First-principles data

We ran r²SCAN on neutral interstitial Mg (Mg_i) in MgZr6Bi2 in P31m, #157 (relative to the pure elements, supercell of 27 atoms) and found that its formation energy is 3.09 eV. We ran GGA-PBEsol on LaBiIn2O6 in Pmn21 and found that its cell volume per atom is 13.8 Å3/atom. We ran r2SCAN+D3(BJ)-ATM on a neutral Cd-on-Sn antisite (CdSn) in ordered Cd1.5Zn0.5SnO4 in Imm2, #44 (relative to the pure elements, supercell of 28 atoms) and found that its formation energy is 4.86 eV. When Y6AsSb5 in C2/m is calculated with SevenNet-l3i5 (machine-learned potential), the formation energy is -1.21 eV atom⁻¹. When a neutral H vacancy in CaAgRhH6 in F-43m (72-atom cell) is calculated with DD-RSH-CAM (remark: doubtful), the calculated largest energy gap near the Fermi level is 1.528 eV. When the (100) surface of SrCuSF in P4/nmm (9.7 Å film) is calculated with HSE, the CBM depth below vacuum is 1.85 eV. We ran GGA-PBEsol on a Se-on-N substitution (SeN) in hexagonal Co3N (substituted fraction x = 1/6) and found that its cell parameter a is 4.651 Å, its unit cell dimension c is 4.219 Å, its mean distance between the dopant and its 6 nearest neighbours is 2.142 Å and its change in average atomic volume is 7.136 %. When the (100) surface of Be2Nd2SiO7 in P-421m (3.7 Å film) is calculated with GGA-PBEsol, the net spin moment is 0.50 μB per atom.